First-principles data

| Formula | Space group | Case | Theory | Remark | Result |
|---|---|---|---|---|---|
| reaction RuCp2* → Ru(cyclo[CCHCHCHCH])(Cp)* + H* on Ru(0001) precovered with 10.1 H per nm² | - | cell cross-section 1.59 nm^2 | harmonic transition-state theory on RPBE//rev-vdW-DF2 | the search may have missed a lower arrangement of the layer; may be too fast, as any rise to the separated fragments isn't counted; the reactant is unbound in this method, so this means little | log10 of the forward rate constant in s⁻¹ at 200 °C 12.1; log10 of the forward rate constant in s⁻¹ at 300 °C 12.2; log10 of the forward rate constant in s⁻¹ at 400 °C 12.3 |
| clean Cu(110) surface | - | reaction aniline → NHPh* + H* (by N-H scission), 1.08 nm² supercell, gas pressure 10 Pa | transition-state theory on rev-vdW-DF2//r2SCAN+rVV10 | this method missed its lab check on sticking probabilities; assumes that the H is carried off | log10 of net reaction events per site per second at 150 °C, disregarding competing reactions 0.8; log10 of net reaction events per site per second at 250 °C, disregarding competing reactions 0.7; log10 of net reaction events per site per second at 350 °C, disregarding competing reactions 0.6; log10 of net reaction events per site per second at 450 °C, disregarding competing reactions 0.4 |
| gaseous VBr2 | - | name: vanadium dibromide | binary-encounter-Bethe (BEB) theory on Hartree-Fock orbitals with an ωB97M-V threshold | not checked against measurements; Hartree-Fock's electronic state may differ from DFT's; may be too high, from the shift of the highest orbital | k_ion (Maxwellian electrons, kBT = 2 eV) 8.2e-16 m³/s; k_ion (Maxwellian electrons, kBT = 3 eV) 5.5e-15 m³/s; k_ion (Maxwellian electrons, kBT = 5 eV) 2.9e-14 m³/s; k_ion (Maxwellian electrons, kBT = 10 eV) 1.2e-13 m³/s |
| O vacancy with added S near the interface of SiO2 on Si3N4 | - | 0.2 angstroms inside the Si3N4 (amorphous) from interface 1 | HISS | one site in one model; not checked against measurements | passivation reaction energy (negative if exothermic) exchanging atoms with orthorhombic S8 (Fermi level at mid-gap of amorphous Si3N4) -1.48 eV; E_pass for H2S passivation with H2 evolution, negative if exothermic, EF = midgap of amorphous Si3N4 -0.98 eV |
| PF2 + Cl⁺ + 2e⁻ channel in the electron ionization of gas-phase PF2Cl | - | - | B2GP-PLYP-D3(BJ)//ωB97X-D3(BJ) | not checked against measurements | 0 K thermochemical threshold energy 16.46 eV |
| atomic H adsorbed on Si-terminated tetragonal MoSi2(112) precovered with 3.2 Cl per nm² | - | 1.24 nm² cell | rev-vdW-DF2 | - | nearest-neighbour H_ads–Si_surf distance 1.51 angstrom |
| monoclinic HfO2 | - | As substituting for O (As(O)), 3-coordinate O site, mean O–Hf bond length 2.08 Å, spin-only moments 0 μB (charge +7) and 1 μB (charge +6) | DFT (r2SCAN) | it has rearranged away from the named sites; one charge is never the lowest (negative U); an unsure charge correction; this method missed its lab check | trap level Et − Ev (6+/7+) 1.19 eV; trap depth Ec − Et (6+/7+) 3.39 eV |
| Ag | Fm-3m | Ag-site Cd at the (111) ISF | RPBE on rescaled r2SCAN geometries (VASP) | not checked against measurements | E_seg at the site nearest the fault plane, negative for binding -0.008 eV |
| initially clean bixbyite In2O3(111) with 10.1 adsorbed H atoms per nm² | - | reaction 1/2 H2(g) → H(surface), 1.78 nm^2 surface supercell | RPBE//r2SCAN+rVV10 | not checked against measurements; a rebuilt layer, which a real surface needn't reach; electrons probably enter the slab's conduction band, so it's sensitive to the cell and method | mean differential reaction energy over the range from zero to this coverage -0.28 eV; avg. reaction energy, initial coverage 6.8 nm⁻², final coverage as stated -0.59 eV |
| gas-phase reaction Rh(allyl)3 → Rh(allyl)2 + allyl | - | - | CCSD(T)//PBE0-D3(BJ) | not checked against measurements; the program warned about an electronic state | bond dissociation enthalpy (BDE) at 298 K 229.8 kJ mol⁻¹ |
| non-defect Si–Si bond near the interface of Si(001) covered by SiO2 | - | 0.2 Å into the amorphous SiO2 from interface 2, total charge 0, reaction: Si-Si + NH3 → Si-NH2 + H-Si | RPBE | one path at one site in one model; the bonds that change differ from those named; not checked against measurements | initial-state energy relative to the isolated neutral site and gas-phase NH3 0.51 eV; transition-state energy, ETS, with the bare neutral site and NH3 in the gas phase as the energy zero 3.44 eV; relative energy of the final state (zero: separated neutral site and NH3 gas molecule) 2.75 eV |
| an extra Ru atom in silicon-rich hydrogenated amorphous silicon nitride (SiN:H) with 13% H | - | charge -1, mean over cells' lowest sites | DFT (r2SCAN) | this method missed its lab check; the glass is a bond-switching model | first-neighbour distance of the Ru atom 1.66 angstrom |